Within DFT-r2SCAN, Ag2PS4 (space group I-42m) is found to have a N(E) within ~0.2 eV of E<sub>F</sub> of 0.484 states/eV per atom.
Within DFT-r2SCAN, HfTiGe<sub>2</sub> (space group #10) is found to have a N(E) within ~0.2 eV of E<sub>F</sub> of 0.395 states/eV per atom, a Fermi velocity averaged over the Fermi surface of 4.070 10⁵ m/s, a free-carrier plasma energy averaged over all directions of 4.115 eV and an orientation-averaged ρλ product of 17.48 10⁻¹⁶ Ω m².
Within r2SCAN+SOC, MAX-phase Zr<sub>2</sub>InN ((0001) in-plane biaxial strain of +0.75%) is found to have a N(E) within ~0.2 eV of E<sub>F</sub> of 0.411 states/eV per atom, a strain energy of 1.465 meV/atom and a mean in-plane normal stress in the tension-positive convention of 1.791 GPa.
NbRu<sub>3</sub> (space group #139) (using the NbAl<sub>3</sub> cell parameters) was studied in MS-B86bl, where its N(E) within ~0.2 eV of E<sub>F</sub> equals 1.254 states/eV per atom and its Fermi velocity averaged over the Fermi surface equals 3.775 10⁵ m/s.
Sc<sub>2</sub>TiN<sub>3</sub> (space group #164) was studied in DFT-PBEsol, where its N(E) within ~0.2 eV of E<sub>F</sub> equals 0.222 states/eV per atom, its free-carrier plasma energy averaged over all directions equals 4.518 eV, its unscreened plasma energy in the basal plane equals 5.035 eV, its orientation-averaged ρλ product equals 15.20 10⁻¹⁶ Ω m², its ρλ figure of merit for basal-plane transport equals 12.34 10⁻¹⁶ Ω m² and its bulk resistivity × MFP, c direction equals 28.32 10⁻¹⁶ Ω m².
NiPtAl<sub>2</sub> (space group #119) was studied in DFT-r2SCAN, where its N(E) within ~0.2 eV of E<sub>F</sub> equals 0.227 states/eV per atom and its Fermi velocity averaged over the Fermi surface equals 8.131 10⁵ m/s.
Ir<sub>2</sub>ZnGe (space group #123) was studied in DFT-PBEsol, where its N(E) within ~0.2 eV of E<sub>F</sub> equals 0.385 states/eV per atom, its G<sub>VRH</sub> equals 53.95 GPa, its VRH Young's modulus equals 150.6 GPa, its c<sub>11</sub> equals 300.1 GPa, its c<sub>12</sub> equals 217.8 GPa and its c<sub>13</sub> equals 211.7 GPa.
ScRu<sub>2</sub>P<sub>2</sub> (space group #139) was studied in TM, where its N(E) within ~0.2 eV of E<sub>F</sub> equals 0.385 states/eV per atom.
InAuNiSn (space group P3m1) (+1.5% biaxial strain in the (11-20) plane) was studied in DFT-HSE06, where its N(E) within ~0.2 eV of E<sub>F</sub> equals 0.404 states/eV per atom, its Fermi velocity averaged over the Fermi surface equals 9.582 10⁵ m/s and its mean in-plane normal stress in the tension-positive convention equals 1.692 GPa.
BaZn<sub>2</sub>GeAs (space group #107) was studied in DFT-PBEsol, where its N(E) within ~0.2 eV of E<sub>F</sub> equals 0.359 states/eV per atom, its free-carrier plasma energy averaged over all directions equals 3.908 eV, its unscreened plasma energy in the basal plane equals 3.078 eV, its ħω_p,c equals 5.184 eV, its orientation-averaged ρλ product equals 21.56 10⁻¹⁶ Ω m² and its ρλ figure of merit for basal-plane transport equals 30.30 10⁻¹⁶ Ω m².
WNb (space group #11) (using the TaNb cell parameters) was studied in DFT-HSE06, where its N(E) within ~0.2 eV of E<sub>F</sub> equals 0.712 states/eV per atom and its Fermi velocity averaged over the Fermi surface equals 5.563 10⁵ m/s.
RbMoSeO<sub>6</sub> (space group #149) (+3% strain along the [11-20] axis, no transverse cell relaxation) was studied in OFR2, where its N(E) within ~0.2 eV of E<sub>F</sub> equals 0.193 states/eV per atom, its strain energy equals 5.852 meV/atom and its uniaxial stress (tension positive) equals 4.565 GPa.
YAgCuIn (space group #216) was studied in DFT-HSE06, where its N(E) within ~0.2 eV of E<sub>F</sub> equals 0.262 states/eV per atom and its Fermi velocity averaged over the Fermi surface equals 8.854 10⁵ m/s.
Within DFT-r2SCAN, LaScPS (space group #160) (using the LaYPS cell parameters) is found to have a N(E) within ~0.2 eV of E<sub>F</sub> of 0.414 states/eV per atom, a Fermi velocity averaged over the Fermi surface of 5.506 10⁵ m/s, a free-carrier plasma energy averaged over all directions of 4.040 eV, an unscreened plasma energy in the basal plane of 4.088 eV, a ħω_p,c of 3.944 eV and an orientation-averaged ρλ product of 18.48 10⁻¹⁶ Ω m².
Zr<sub>2</sub>Si<sub>3</sub>C<sub>4</sub>Ge (space group #119) was studied in TM, where its N(E) within ~0.2 eV of E<sub>F</sub> equals 0.161 states/eV per atom.
Within DFT-HSE06, B2 PtAl is found to have a N(E) within ~0.2 eV of E<sub>F</sub> of 0.274 states/eV per atom and a Fermi velocity averaged over the Fermi surface of 11.33 10⁵ m/s.
Within DFT-HSE06, YFe2GeSi (space group I4mm) (+1.5% biaxial strain in the (001) plane, other dimensions held) is found to have a N(E) within ~0.2 eV of E<sub>F</sub> of 0.247 states/eV per atom and a spin polarization P close to the Fermi level of -2.75 %.
Within rSCAN, TaTiC<sub>2</sub> (space group #59) is found to have a N(E) within ~0.2 eV of E<sub>F</sub> of 0.274 states/eV per atom.
Within TM, MgYScPt2 (space group I-4m2) (+1.5% biaxial strain in the (001) plane, other dimensions held) is found to have a N(E) within ~0.2 eV of E<sub>F</sub> of 0.727 states/eV per atom, a strain energy of 5.543 meV/atom and a mean in-plane normal stress in the tension-positive convention of 2.927 GPa.
Within DFT-HSE06, Ag<sub>4</sub>Al<sub>3</sub> (space group #71) ((001) in-plane biaxial strain of +1%) is found to have a N(E) within ~0.2 eV of E<sub>F</sub> of 0.239 states/eV per atom, a strain energy of 1.266 meV/atom and a mean in-plane normal stress in the tension-positive convention of 1.123 GPa.
Sc<sub>2</sub>ZnSi<sub>2</sub> (space group #127) was studied in DFT (LDA), where its N(E) within ~0.2 eV of E<sub>F</sub> equals 0.269 states/eV per atom.
PdNi<sub>2</sub>Ga (space group #123) ((110) in-plane biaxial strain of -1.6%) was studied in AM05, where its N(E) within ~0.2 eV of E<sub>F</sub> equals 0.969 states/eV per atom, its Fermi velocity averaged over the Fermi surface equals 2.522 10⁵ m/s, its spin polarization P close to the Fermi level equals -32.79 %, its max. atomic spin moment m<sub>s</sub> equals 0.293 μ_B, its strain energy equals 7.098 meV/atom and its mean in-plane normal stress in the tension-positive convention equals -5.568 GPa.
Rh<sub>2</sub>CuAl (space group #139) (using the Pt<sub>2</sub>CuAl cell parameters) was studied in DFT-PBEsol, where its N(E) within ~0.2 eV of E<sub>F</sub> equals 1.055 states/eV per atom and its Fermi velocity averaged over the Fermi surface equals 3.432 10⁵ m/s.
Within DFT (LDA), Ru<sub>7</sub>Rh (space group #225) is found to have a N(E) within ~0.2 eV of E<sub>F</sub> of 1.023 states/eV per atom.